When a pair made of a magnesium substitutional on silicon and interstitial fluorine (Mg_Si–F_i) in 4H-SiC (4H polytype, charge 0, spin 1/2, on the quasi-cubic site of Si, about Cs symmetry, nucleus: Si with 4 C at 1.86 to 1.93 Å and 1 Mg at 2.64 Å, 1.86 Å from the atom with the most spin) is calculated with PBEsol on HSE06 geometries (remark: the isotropic part lacks core polarization), the isotropic ²⁹Si hyperfine coupling a is 17.1 MHz and the axial ²⁹Si hyperfine coupling b (A∥ = a + 2b) is -0.75 MHz.